Computed values

Task: estimate the HSE06 hybrid DFT result for K2FeNiCl6 (space group C2, monoclinic) (remark: doubtful: it includes the strain energy of another functional's geometry).
Answer: formation energy referenced to the C2/m phases of KFeCl3 and KNiCl3 -46.14 meV/atom